aqueous conversion of [Ga(C2H2O2S)(H2O)4]⁺ (octahedral, singlet, ligand bound by 1 carboxyl O and 1 thiol S) to [Ga(C2H3O2S)(OH)(H2O)2]⁺ (trigonal bipyramidal, singlet, ligand bound by 1 carboxyl O and 1 thiol S, protonated at carboxyl O), balanced by liquid water; ligand, in any protonation state: thioglycolate
functional: PBE0-D3(BJ)/SMD//B3LYP-D4 with no outer waters
remark: not checked against measurements
standard Gibbs energy change at 25 °C: 5.7 kJ/mol

aqueous conversion of [Fe(C2O4)(OH)(H2O)3] (octahedral, sextet, ligand bound by 2 carboxyl O) to [Fe(C2O4)(OH)(H2O)2] (trigonal bipyramidal, sextet, ligand bound by 2 carboxyl O), balanced by liquid water; ligand, in any protonation state: oxalate
functional: PBE0-D3(BJ)/SMD//B3LYP-D4 with no outer waters
remark: not checked against measurements
standard Gibbs energy change at 25 °C: 4.1 kJ/mol

the aqueous conversion of [Mn(OH)4(H2O)2]⁻ (octahedral, quintet) to [Mn(OH)4(H2O)]⁻ (square pyramidal, quintet), balanced by liquid water
functional: ωB97M-V/SMD//B3LYP-D4 with 12 explicit outer waters and a learned potential's vibrations
remark: not checked against measurements; unsure by about 10 kJ/mol
standard Gibbs energy change at 25 °C: 5.0 kJ/mol

aqueous conversion of [Cd(HO2)3(H2O)2]⁻ (distorted trigonal bipyramidal, singlet, ligand bound by 3 O, protonated at O ×3) to [Cd(HO2)3(H2O)]⁻ (tetrahedral, singlet, ligand bound by 3 O, protonated at O ×3), balanced by liquid water; ligand, in any protonation state: peroxide
functional: r2SCAN-D4/SMD//B3LYP-D4 with no outer waters
remark: not checked against measurements
standard Gibbs energy change at 25 °C: 4.9 kJ/mol

aqueous conversion of [Cu(P2O7)(H2O)4]²⁻ (octahedral, doublet, ligand bound by 2 phosphoryl O) to [Cu(HP2O7)(OH)(H2O)2]²⁻ (square pyramidal, doublet, ligand bound by 2 phosphoryl O, protonated at phosphoryl O), balanced by liquid water; ligand, in any protonation state: pyrophosphate
functional: ωB97M-V/SMD//B3LYP-D4 with no outer waters
remark: not checked against measurements
standard Gibbs energy change at 25 °C: 9.5 kJ/mol

aqueous conversion of [Co(HPO4)(H2O)5] (octahedral, quartet, ligand bound by 1 phosphoryl O, protonated at phosphoryl O) to [Co(HPO4)(H2O)4] (octahedral, quartet, ligand bound by 2 phosphoryl O, protonated at phosphoryl O), balanced by liquid water; ligand, in any protonation state: phosphate
functional: PBE0-D3(BJ)/SMD//B3LYP-D4 with no outer waters
remark: not checked against measurements; a structure keeps a stray imaginary mode
standard Gibbs energy change at 25 °C: 12.3 kJ/mol

aqueous conversion of [Cd(HO2)(H2O)5]⁺ (octahedral, singlet, ligand bound by 1 O, protonated at O) to [Cd(HO2)(H2O)4]⁺ (trigonal bipyramidal, singlet, ligand bound by 1 O, protonated at O), balanced by liquid water; ligand, in any protonation state: peroxide
functional: PBE0-D3(BJ)/SMD//B3LYP-D4 with no outer waters
remark: not checked against measurements; a structure keeps a stray imaginary mode
standard Gibbs energy change at 25 °C: 2.9 kJ/mol

aqueous conversion of [WO2(C4H3O6)(OH)(H2O)]²⁻ (octahedral, singlet, ligand bound by 1 alcohol O and 1 carboxyl O, protonated at alcohol O) to [WO2(C4H3O6)(OH)]²⁻ (octahedral, singlet, ligand bound by 1 alcohol O and 2 carboxyl O, protonated at alcohol O), balanced by liquid water; ligand, in any protonation state: L-tartrate
functional: ωB97M-V/SMD//B3LYP-D4 with 12 explicit outer waters and a learned potential's vibrations
remark: not checked against measurements; unsure by about 10 kJ/mol
standard Gibbs energy change at 25 °C: 11.0 kJ/mol

the aqueous conversion of [WO2(C6H5O3)(OH)(H2O)] (distorted octahedral, singlet, ligand bound by 1 carbonyl O and 1 phenolic O) to [WO2(C6H5O3)(OH)] (trigonal bipyramidal, singlet, ligand bound by 1 carbonyl O and 1 phenolic O), balanced by liquid water; ligand, in any protonation state: maltolate
functional: r2SCAN-D4/SMD//B3LYP-D4 with no outer waters
remark: not checked against measurements
standard Gibbs energy change at 25 °C: 11.8 kJ/mol

aqueous conversion of [Co(OH)(H2O)5]²⁺ (octahedral, singlet) to [Co(OH)(H2O)5]²⁺ (octahedral, quintet)
functional: r2SCAN-D4/SMD//B3LYP-D4 with no outer waters
remark: not checked against measurements
standard Gibbs energy change at 25 °C: -0.8 kJ/mol

the aqueous conversion of [Sn(HPO4)(OH)4(H2O)]²⁻ (octahedral, singlet, ligand bound by 1 phosphoryl O, protonated at phosphoryl O) to [Sn(HPO4)(OH)4]²⁻ (octahedral, singlet, ligand bound by 2 phosphoryl O, protonated at phosphoryl O), balanced by liquid water; ligand, in any protonation state: phosphate
functional: r2SCAN-D4/SMD//B3LYP-D4 with no outer waters
remark: not checked against measurements
standard Gibbs energy change at 25 °C: 11.1 kJ/mol

the aqueous conversion of [Zn(C6H4NO2)(H2O)4]⁺ (octahedral, singlet, ligand bound by 1 carboxyl O and 1 ring N) to [Zn(C6H4NO2)(H2O)3]⁺ (trigonal bipyramidal, singlet, ligand bound by 1 carboxyl O and 1 ring N), balanced by liquid water; ligand, in any protonation state: picolinate
functional: PBE0-D3(BJ)/SMD//B3LYP-D4 with no outer waters
remark: not checked against measurements
standard Gibbs energy change at 25 °C: -0.2 kJ/mol

aqueous conversion of [FeCl2(OH)(H2O)]⁻ (distorted tetrahedral, quintet) to [FeCl2(OH)(H2O)2]⁻ (trigonal bipyramidal, quintet), balanced by liquid water
functional: ωB97M-V/SMD//B3LYP-D4 with no outer waters
remark: not checked against measurements
standard Gibbs energy change at 25 °C: 1.2 kJ/mol

aqueous conversion of [Au(HSO4)(OH)(H2O)2]⁺ (square planar, singlet, ligand bound by 1 sulfuryl O, protonated at sulfuryl O) to [Au(SO4)(H2O)2]⁺ (square planar, singlet, ligand bound by 2 sulfuryl O), balanced by liquid water; ligand, in any protonation state: sulfate
functional: r2SCAN-D4/SMD//B3LYP-D4 with no outer waters
remark: not checked against measurements
standard Gibbs energy change at 25 °C: 11.1 kJ/mol

aqueous conversion of [Co(C4H3O6)(H2O)3]⁻ (octahedral, quartet, ligand bound by 1 alcohol O, 1 alcohol OH and 1 carboxyl O, protonated at coordinated alcohol O) to [Co(C4H4O6)(OH)(H2O)4]⁻ (octahedral, quartet, ligand bound by 1 carboxyl O, protonated at alcohol O ×2), balanced by liquid water; ligand, in any protonation state: L-tartrate
functional: r2SCAN-D4/SMD//B3LYP-D4 with no outer waters
remark: not checked against measurements
standard Gibbs energy change at 25 °C: 15.8 kJ/mol

the aqueous conversion of [GaCl2(H2O)4]⁺ (octahedral, singlet) to [GaCl2(H2O)3]⁺ (trigonal bipyramidal, singlet), balanced by liquid water
functional: r2SCAN-D4/SMD//B3LYP-D4 with no outer waters
remark: not checked against measurements
standard Gibbs energy change at 25 °C: 15.9 kJ/mol

the aqueous conversion of [Pb(C2H3N3)(H2O)5]²⁺ (distorted pentagonal pyramidal, singlet, ligand bound by 1 ring N, protonated at ring N) to [Pb(C2H3N3)(H2O)4]²⁺ (square pyramidal, singlet, ligand bound by 1 ring N, protonated at ring N), balanced by liquid water; ligand, in any protonation state: 1,2,4-triazole
functional: LC-ωPBE-D3(BJ)/SMD//B3LYP-D4 with no outer waters
remark: not checked against measurements
standard Gibbs energy change at 25 °C: -9.8 kJ/mol

aqueous conversion of [In(C4H5NO4)(H2O)4]⁺ (capped trigonal prismatic, singlet, ligand bound by 1 amine N and 2 carboxyl O) to [In(C4H5NO4)(H2O)3]⁺ (octahedral, singlet, ligand bound by 1 amine N and 2 carboxyl O), balanced by liquid water; ligand, in any protonation state: iminodiacetate
functional: PBE0-D3(BJ)/SMD//B3LYP-D4 with no outer waters
remark: not checked against measurements
standard Gibbs energy change at 25 °C: -9.5 kJ/mol

aqueous conversion of [Ni(HO2)(OH)(H2O)4] (octahedral, triplet, ligand bound by 1 O, protonated at O) to [Ni(HO2)(OH)(H2O)3] (square pyramidal, triplet, ligand bound by 1 O, protonated at O), balanced by liquid water; ligand, in any protonation state: peroxide
functional: PBE0-D3(BJ)/SMD//B3LYP-D4 with no outer waters
remark: not checked against measurements
standard Gibbs energy change at 25 °C: 11.9 kJ/mol

the aqueous conversion of [NbO(O2)(OH)2(H2O)2]⁻ (distorted pentagonal bipyramidal, singlet, ligand bound by 2 O) to [NbO(O2)(OH)2]⁻ (trigonal bipyramidal, singlet, ligand bound by 2 O), balanced by liquid water; ligand, in any protonation state: peroxide
functional: ωB97M-V/SMD//B3LYP-D4 with no outer waters
remark: not checked against measurements
standard Gibbs energy change at 25 °C: -14.9 kJ/mol

aqueous conversion of [Cu(C6H5O7)(H2O)3]⁻ (octahedral, doublet, ligand bound by 1 alcohol OH and 2 carboxyl O, protonated at coordinated alcohol O) to [Cu(C6H5O7)(H2O)4]⁻ (octahedral, doublet, ligand bound by 1 alcohol OH and 1 carboxyl O, protonated at coordinated alcohol O), balanced by liquid water; ligand, in any protonation state: citrate
functional: LC-ωPBE-D3(BJ)/SMD//B3LYP-D4 with no outer waters
remark: not checked against measurements
standard Gibbs energy change at 25 °C: 26.1 kJ/mol

aqueous conversion of [Pb(SO4)(H2O)3] (distorted seesaw, singlet, ligand bound by 1 sulfuryl O) to [Pb(SO4)(H2O)4] (square pyramidal, singlet, ligand bound by 1 sulfuryl O), balanced by liquid water; ligand, in any protonation state: sulfate
functional: ωB97M-V/SMD//B3LYP-D4 with no outer waters
remark: not checked against measurements
standard Gibbs energy change at 25 °C: 9.8 kJ/mol

aqueous conversion of [Fe(C2H3O3)(H2O)4]²⁺ (octahedral, sextet, ligand bound by 1 alcohol O and 1 carboxyl O, protonated at carboxyl O) to [Fe(C2H3O3)(H2O)4]²⁺ (octahedral, sextet, ligand bound by 1 alcohol OH and 1 carboxyl O, protonated at coordinated alcohol O), ligand, in any protonation state: glycolate
functional: LC-ωPBE-D3(BJ)/SMD//B3LYP-D4 with no outer waters
remark: not checked against measurements
standard Gibbs energy change at 25 °C: 5.7 kJ/mol

the aqueous conversion of [In(NO3)2(H2O)4]⁺ (octahedral, singlet, ligand bound by 2 O) to [In(NO3)2(H2O)3]⁺ (pentagonal bipyramidal, singlet, ligand bound by 4 O), balanced by liquid water; ligand, in any protonation state: nitrate
functional: ωB97M-V/SMD//B3LYP-D4 with no outer waters
remark: not checked against measurements
standard Gibbs energy change at 25 °C: -7.1 kJ/mol